Simulation summary

crystal	space group	case	method	remark	result	lab value
PtAlGe (platinum aluminum germanide)	F-43m, no. 216	-	GGA-PBEsol	-	elastic constant C44 39.67 GPa; Poisson's ratio (Hill average) 0.391; longitudinal speed of sound in a polycrystal 4.361 km/s; transverse speed of sound in a polycrystal 1.846 km/s; elastic Debye temperature 240.3 K	-
Ag2CdThTe4	P2/m	-	r2SCAN meta-GGA	-	electron effective mass 0.31 electron masses	-
Li3RhO4	Cmmm	-	DFT-LDA	not the ground state	volume 8.3 Å³ per atom	-
CaHe2TiF6	Fm-3m	-	GGA-PBEsol	doubtful	hole mass (harmonic mean over directions) 4.551 m_e	-
BaNbAuAs2 (barium niobium gold arsenide)	I-4m2, no. 119	-	GGA-PBEsol	-	density of states within about 0.2 eV of the Fermi level 0.877 states/eV per atom; shear modulus (Hill average) 26.37 GPa; Young's modulus (Hill average) 70.01 GPa; elastic constant C11 110.6 GPa; elastic constant C12 74.82 GPa; elastic constant C13 44.68 GPa	-
Sc2AsPSe8	P1	on the lattice of Au2AsPSe8	rVV10	doubtful: the gap is so narrow that the bands may be crossed or inverted	theoretical band gap 0.10 eV	-
γ-CuBr	F-43m	at 2 GPa	GGA-PBEsol	-	Poisson's ratio (Hill average) 0.417; longitudinal speed of sound in a polycrystal 3.774 km/s; transverse speed of sound in a polycrystal 1.423 km/s; elastic Debye temperature 173.9 K	CuBr (F-43m) at ambient pressure: longitudinal speed of sound = 3.33 km/s (single crystal, low temperature, resonant Brillouin scattering), Debye temperature = 207 K (300 K)
Sc-Zr compound Sc3Zr	P4/mmm, no. 123	-	DFT-LDA	-	formation energy 0.02 eV per atom	-
CsRb5Au2Br4 (cesium rubidium gold bromide)	C2/m, no. 12	-	WC	doubtful: it includes the strain energy of another functional's geometry	energy of mixing from Rb3AuBr2 and Cs3AuBr2 in the Immm structure 1.389 meV/atom	-
Ga4InP3As2	R3m, no. 160	uniaxial strain ∥ [11-20]: +1.5%	GGA-PBEsol	-	lowest optical phonon at the zone centre (negative if imaginary) 42.10 cm⁻¹	-
Hf-Ni-Al compound Hf4NiAl	I422, no. 97	-	rVV10	-	volume 19.3 Å³ per atom	-
La-Sr-Mg-In compound LaSrMgIn	F-43m, no. 216	-	HSE06 hybrid DFT	-	density of states within about 0.2 eV of the Fermi level 0.515 states/eV per atom; mean Fermi velocity 4.037 10⁵ m/s	-